First-principles data

* K₅Ba₃Bi₄Zr₄O₂₄ in P4̄3m: r2SCAN shear modulus 89 GPa, Young's modulus 221 GPa
* KC₄Bi₂Se in P2/m: r2SCAN+rVV10 shear modulus 32 GPa, Young's modulus 80 GPa
* CaO₂ in Pa3̄: r2SCAN shear modulus 18 GPa, Young's modulus 52 GPa
* LaNiZn in C2/m: r2SCAN shear modulus 25 GPa, Young's modulus 66 GPa
* Y₇Cu₁₆WO₃₂ in P1: r2SCAN+U shear modulus 73 GPa, Young's modulus 193 GPa
* LiSr3AlSb2Se2 in R3m: r2SCAN+rVV10 shear modulus 29 GPa, Young's modulus 71 GPa
* PdSbAs in P2₁3: r2SCAN shear modulus 48 GPa, Young's modulus 124 GPa
* Cs₆Sc₈O₁₅ in C2/m: LDA shear modulus 34 GPa, Young's modulus 89 GPa
* LuCo₄B₄ in P4₂/n: r2SCAN shear modulus 120 GPa, Young's modulus 306 GPa
* Rh₅AgSn₂ in P4/mmm: r2SCAN shear modulus 69 GPa, Young's modulus 186 GPa
* Ga₂Al₇ in Immm: r2SCAN shear modulus 26 GPa, Young's modulus 72 GPa
* Sr₂Pd₁₂P₇ in P3̄: r2SCAN shear modulus 33 GPa, Young's modulus 91 GPa
* TaN in P6̄: r2SCAN shear modulus 226 GPa, Young's modulus 556 GPa; vs measured: TaN (hcp): Young's modulus 575.6 GPa
* NH₄In₄I₅ in P4̄: r2SCAN shear modulus 5 GPa, Young's modulus 14 GPa
* Pd₂AlGe in P2₁/m: r2SCAN shear modulus 50.8 GPa, Young's modulus 136 GPa
* HgBe₂Te₃ in Pmn2₁: r2SCAN+rVV10 shear modulus 29 GPa, Young's modulus 73 GPa
* Cd₂Fe₃RhO₈ in R3̄m: r2SCAN+U shear modulus 46 GPa, Young's modulus 127 GPa
* Hg4Cd5ZnTe2S8 in C2: r2SCAN+rVV10 shear modulus 16 GPa, Young's modulus 44 GPa
* Cr₅Al₈ in I4/m: r2SCAN shear modulus 69 GPa, Young's modulus 167 GPa
* Cu₂Ta₄O₁₁ in P1̄: r2SCAN shear modulus 93 GPa, Young's modulus 241 GPa
* MgVSiO₄ in P4₁22: r2SCAN+U shear modulus 116 GPa, Young's modulus 292 GPa
* Li₄HfTiO₆ in C2: r2SCAN+U shear modulus 64 GPa, Young's modulus 161 GPa
* K3IrO5 in C2/m: r2SCAN shear modulus 19 GPa, Young's modulus 49 GPa
* Ti5CN3 in R3: r2SCAN shear modulus 145 GPa, Young's modulus 359 GPa
* Os₂IrP₆ in Pnnm: r2SCAN shear modulus 145 GPa, Young's modulus 354 GPa
* α-NaVO₃: PBEsol shear modulus 18 GPa, Young's modulus 46 GPa
* Ag₂HgSnTe₄ in P4̄2m: r2SCAN+rVV10 shear modulus 12 GPa, Young's modulus 33 GPa
* Pt₆SnBi in Cmcm: r2SCAN shear modulus 34 GPa, Young's modulus 95 GPa
* ZnSc₃GaAl₂O₁₀ in Cm: r2SCAN shear modulus 87 GPa, Young's modulus 225 GPa
* Mg₂₇Te₁₆Se₇S₄ in R3m: r2SCAN+rVV10 shear modulus 15 GPa, Young's modulus 41 GPa
* FeGaAlSe4 in P222: r2SCAN shear modulus 26 GPa, Young's modulus 66 GPa
* NaTa₉Bi₂ in P4/mmm: r2SCAN shear modulus 35 GPa, Young's modulus 95 GPa